{"formula": "bare tungsten(110)", "case": "MoO2Br2 adsorbed on a full inhibitor layer of aniline (bound by aniline → C6H6N* + ½ H2; 2.7 per nm²), less one molecule per cell,, 1.48 nm² supercell", "xc": "r2SCAN+rVV10", "nearest-neighbor distance from the molecule's Mo to surface W [Å]": 2.54, "nearest-neighbor distance from the molecule's O to surface W [Å]": 2.04, "Mo height of the precursor above the pristine layer's top heavy atom [Å]": -0.3, "net Bader charge on the adsorbed molecule [e]": -2.12}